Computed values

| Formula | System | Theory | Remark | log10(k_f/s⁻¹) with zero-point energy correction at 125 °C | log10(k_f/s⁻¹) with zero-point energy correction at 400 °C | log10 k_−1 (k_−1 in s⁻¹, reverse step, ZPE-corrected) at 125 °C | log10 k_−1 (k_−1 in s⁻¹, reverse step, ZPE-corrected) at 400 °C |
|---|---|---|---|---|---|---|---|
| a Si dangling bond (backed by three O) near the interface of SiO2 on Si(001) | 3.1 Å into the amorphous SiO2 from interface 1, total charge 0, reaction: Si-H → bare Si + H on a nearby anion | HSE06 + transition-state theory with a kT/h prefactor | one path at one site in one model; this method missed its lab check | -31.3 | -13.0 | 0.7 | 5.9 |